Within r2SCAN+rVV10, Zr<sub>2</sub>TaSe<sub>6</sub> [C2/m, no. 12] is found to have a layer thickness between outermost nuclei of 3.25 Å, a layer strain when freed of 0.0 %, a layer spacing in the crystal of 6.36 Å and a shortest contact between layers of 3.77 Å. Within r2SCAN+rVV10, Ti2SbS6 [C2/m] is found to have a layer thickness between outermost nuclei of 2.91 Å, a layer strain when freed of 0.0 %, a layer spacing in the crystal of 5.94 Å and a shortest contact between layers of 3.47 Å.